Calculated properties

Within DFT (r2SCAN), Ge<sub>2</sub>Ta<sub>2</sub>O<sub>9</sub> (space group C2/c, No. 15) is found to have a total magnetic moment per atom of 0.00 μB/atom. Within DFT (r2SCAN), V<sub>7</sub>Gd<sub>8</sub>O<sub>24</sub> (space group P-1, No. 2) (remark: the magnetic order is undecided) is found to have a total magnetic moment per atom of 1.21 μB/atom. Within r²SCAN+U, Cs<sub>8</sub>Mo<sub>3</sub>O<sub>16</sub>As (space group P-1, No. 2) (remark: the magnetic order is undecided) is found to have a total magnetic moment per atom of 0.04 μB/atom. fluorite-type uranium dinitride was studied in DFT (r2SCAN), where its total magnetic moment per atom equals 0.00 μB/atom. Au<sub>20</sub>Co<sub>18</sub>Ge<sub>3</sub> (space group P-3, No. 147) was studied in DFT (r2SCAN) (remark: the magnetic order is undecided), where its total magnetic moment per atom equals 0.79 μB/atom. Within DFT (r2SCAN), Rh2O3 (space group Pbcn) is found to have a total magnetic moment per atom of 0.00 μB/atom. KNbS2 (space group P63/mmc) was studied in DFT (r2SCAN), where its total magnetic moment per atom equals 0.00 μB/atom. Within r²SCAN+U+rVV10, CuGeSiO<sub>5</sub> (space group Pnnm, No. 58) is found to have a total magnetic moment per atom of 0.00 μB/atom. Within r²SCAN+U, Mo<sub>4</sub>Ag<sub>12</sub>O<sub>17</sub> (space group R-3m, No. 166) is found to have a total magnetic moment per atom of 0.00 μB/atom. SrMgS2 (space group R-3m) was studied in r²SCAN+rVV10, where its total magnetic moment per atom equals 0.00 μB/atom. NaH<sub>3</sub>N<sub>4</sub>O<sub>12</sub> (space group R3, No. 146) was studied in r²SCAN+rVV10, where its total magnetic moment per atom equals 0.00 μB/atom. Ag6Mn5FeF36 (space group P-1) was studied in r²SCAN+U (remark: the magnetic order is undecided), where its total magnetic moment per atom equals 0.27 μB/atom.